Relaxed structures from a DFT study of the aqueous cleavage of the Si-O bond of Si(OSiH3)2(O⁻)-OSiH3 (a cluster model of SiO2 in an alkali) by F⁻; 3 further explicit waters

They can include metastable forms and fragments. Learned potentials proposed many of the starting structures.

The reactants' complex (1 F, 15 H, 7 O and 4 Si atoms, charge -2, singlet), relaxed in B3LYP-D4 in a continuum of water:
27
pbc="F F F"
O -0.441 1.334 1.477
Si 0.478 0.752 0.347
O 2.049 1.259 0.422
Si 3.266 1.789 -0.545
O -0.038 1.121 -1.175
Si -0.336 0.503 -2.665
O 0.571 -0.911 0.378
Si 1.769 -2.045 0.369
F -3.673 -0.921 1.413
O -2.04 -1.998 -0.302
O -3.055 1.556 0.69
O -1.658 -0.486 3.096
H 3.225 3.269 -0.654
H 4.555 1.378 0.059
H 3.147 1.202 -1.903
H 0.224 -0.866 -2.787
H 0.296 1.381 -3.68
H -1.798 0.457 -2.908
H 2.436 -2.104 1.693
H 1.144 -3.354 0.068
H 2.781 -1.723 -0.667
H -2.677 -1.594 0.352
H -1.166 -1.66 -0.037
H -2.098 1.542 0.949
H -3.363 0.646 0.935
H -1.158 0.172 2.545
H -2.441 -0.699 2.529

The products' complex (1 F, 15 H, 7 O and 4 Si atoms, charge -2, singlet), relaxed in B3LYP-D4 in a continuum of water:
27
pbc="F F F"
O -0.133 -0.904 -2.206
Si -0.92 0.434 -2.007
O -0.104 1.611 -1.183
Si 1.171 2.644 -1.376
O -2.361 0.283 -1.254
Si -3.457 0.854 -0.174
O 1.127 -1.381 1.544
Si 1.899 -2.048 2.784
F -1.278 1.146 -3.432
O 2.266 -0.891 -0.854
O -0.279 0.851 1.668
O -0.616 -2.619 -0.098
H 0.657 4 -1.683
H 1.937 2.68 -0.11
H 2.042 2.187 -2.485
H -4.769 0.98 -0.854
H -3.042 2.182 0.339
H -3.583 -0.099 0.953
H 1.367 -3.4 3.152
H 3.362 -2.248 2.525
H 1.818 -1.228 4.036
H 1.446 -0.878 -1.406
H 1.915 -1.07 0.059
H -0.249 1.178 0.753
H 0.26 0.005 1.645
H 0.013 -2.219 0.56
H -0.491 -2.05 -0.897

An intermediate (1 F, 15 H, 7 O and 4 Si atoms, charge -2, singlet), relaxed in B3LYP-D4 in a continuum of water:
27
pbc="F F F"
O 0.564 0.508 -1.171
Si 0.172 -0.88 -0.425
O -1.35 -1.596 -0.641
Si -2.709 -1.42 0.26
O 1.278 -1.675 0.586
Si 1.436 -1.573 2.216
O -0.502 -0.056 1.069
Si -0.632 1.506 1.476
F 0.752 -1.891 -1.733
O 1.682 0.312 -3.53
O -1.424 1.732 -2.377
O 2.814 1.617 -0.389
H -3.235 -0.033 0.304
H -2.58 -1.941 1.644
H -3.746 -2.248 -0.418
H 2.569 -2.478 2.562
H 0.251 -2.063 2.963
H 1.807 -0.223 2.708
H 0.677 2.211 1.574
H -1.488 2.297 0.549
H -1.265 1.589 2.824
H 1.748 -0.639 -3.698
H 1.246 0.355 -2.616
H -0.674 1.269 -1.885
H -1.965 2.123 -1.676
H 2.64 1.998 0.483
H 1.935 1.199 -0.658

A reactant or product on its own (9 H, 4 O and 4 Si atoms, charge -1, singlet), relaxed in B3LYP-D4 in a continuum of water:
17
pbc="F F F"
O -0.951 -1.653 2.028
Si -0.443 -0.496 1.109
O -1.613 0.626 0.743
Si -1.959 1.651 -0.491
O 0.141 -0.97 -0.378
Si 0.017 -2.242 -1.405
O 0.812 0.387 1.742
Si 2.235 1.017 1.222
H -2.246 0.897 -1.738
H -3.155 2.44 -0.113
H -0.825 2.576 -0.747
H 0.744 -1.9 -2.65
H 0.616 -3.464 -0.81
H -1.405 -2.522 -1.732
H 2.035 1.867 0.02
H 3.2 -0.06 0.885
H 2.796 1.846 2.315

A reactant or product on its own (1 F, 6 H, 3 O and 3 Si atoms, charge -1, singlet), relaxed in B3LYP-D4 in a continuum of water:
13
pbc="F F F"
O 2.154 -0.18 1.645
Si 0.715 0.285 1.272
F -0.142 0.809 2.566
O -0.292 -0.861 0.637
Si -0.272 -2.321 -0.114
O 0.629 1.565 0.233
Si -0.286 2.117 -1.016
H -1.666 -2.815 -0.191
H 0.278 -2.19 -1.486
H 0.556 -3.291 0.646
H 0.354 3.345 -1.543
H -0.367 1.1 -2.094
H -1.661 2.438 -0.556
